Compound & Case & Method & Remark & Result \\
\hline
amorphous In-Zn oxide (In:Zn = 2:1) & O atom (neighbours Zn at 2.07 Å (which has 4 O), In at 2.12 Å (4 O), In at 2.17 Å (6 O), In at 2.24 Å (6 O)), defect-free, quenched sample 1, 1 eV broadening, energy scale calibrated to ZnO's measured peak & LAK with a full core hole on r2SCAN geometries & not checked against measurements; a learned potential made the glass & oxygen K-edge photoabsorption cross section at peak 1 of 3 1.01 Mb; O K-edge absorption cross section at the 2nd of 3 peaks 0.87 Mb; photoabsorption cross-section σ at the 3rd of 3 O K-edge peaks 0.33 Mb \\
Sb_Ta in a-Ta$_{50}$Si$_{20}$N$_{30}$ & averaged over sites & RPBE on r2SCAN geometries & not checked against measurements; a learned potential made the glass; sites were chosen for an easy hop of the host's atom & energy barrier for hopping into an adjacent Ta vacancy 0.33 eV \\
(110) surface of molybdenum with a 2×1 superstructure of oxygen in threefold hollows at half-monolayer coverage & C atom (in C8H21N2Si; bonded to N and 3 C; one of 2 alike) of reacted SiH2(NHtBu)2 (split into C8H21N2Si (on O) and H (on Mo)), adsorbed at an areal density of 0.55/nm² & RPBE ΔSCF on r2SCAN+rVV10 geometries & not checked against measurements; other products may be lower & core-level C 1s binding-energy shift (relative to C bonded to N and 3 C in gaseous SiH2(NHtBu)2, after adding the adsorbate-free surface's work function) -0.03 eV \\
the reaction Si3H8* → SiH3SiH2* + SiH3* on Ni/Si-terminated NiSi(111) precovered with 2.6 PF3 per nm² & 1.16 nm² cell & rev-vdW-DF2 & this method missed its lab check on clean surfaces' barriers; an adsorbed state may be short-lived; the layer rearranges into a higher form than its reference, and a lower one may exist; a lower path, on which other bonds change too, may exist & transition-state energy relative to the adsorbed reactant 1.03 eV \\
amorphous In-Zn oxide (In:Zn = 1:5) & Zn atom (bonded to 4 O; 3.92 Å from the defect) at interstitial H (charge -1; as H on metal; nearest metals Zn at 1.7 Å, Zn at 1.8 Å, Zn at 2.2 Å, Zn at 2.7 Å and Zn at 2.7 Å) & HSE06 on r2SCAN geometries & such values missed their lab check; a learned potential made the glass; usually not the lowest form at this charge & C_Q(⁶⁷Zn) 34.6 MHz \\
amorphous In-Ga-Zn oxide (In:Ga:Zn = 3:2:1) & In atom (bonded to 5 O; 3.42 Å from the defect) at interstitial H (charge -1; as a hydroxyl; nearest metals Ga at 2.6 Å, In at 2.7 Å, In at 2.8 Å, In at 3.0 Å and In at 3.4 Å) & r2SCAN & such values missed their lab check, which had only other elements; a learned potential made the glass; it may ionize in a larger cell; metals trap two of the electrons, and in HSE06 such forms are almost never as stable as charge +1 & QCC C_Q for In-115 286 MHz; η$_{Q}$ 0.85 \\
rock salt Al0.75Sc0.25N with Mg on 8.33% of the cation sites and Ti on 8.33% of the cation sites & stress-free, one quasi-random Al28Sc12Ti4Mg4N48 cell & r2SCAN+rVV10 & this method missed its lab check & total energy relative to the wurtzite structure 53.3 meV per formula unit \\
AlN(0001) with OH (θ = 3/4) and H$_{2}$O (θ = 1/4) coadsorbed on separate top-layer Al atoms & surface O atom (bonded to H and Al; accepting an H bond from O; level with the adsorbate-free surface's top heavy atom) beside intact adsorbed AlCl3, adsorbed at an areal density of 1.00/nm² & r2SCAN+rVV10 & the slab has an unscreened polarization field; the surface is metastable, as it has a lower form; a bond of the surface opens & bond distance R(O–H) 0.96 Å; bond distance R(O–Al) 1.75 Å; acceptor···H separation in the H bond accepted from O–H 1.58 Å \\